First-principles data

Calculations on a 2D slab of Bi2Se2Te (2L, θ = 180°, Se atop Te) with HSE06@PBE yield an ionization potential of 5.91 eV.